crystal  space group  method  remark  ΔH_mix relative to BaS₂O₆ (R3) and BaSe₂O₆ (R3) [meV per atom]
BaSeSO₆  R3, rhombohedral  optB86b-vdW  doubtful: it includes the strain energy of another functional's geometry  1.146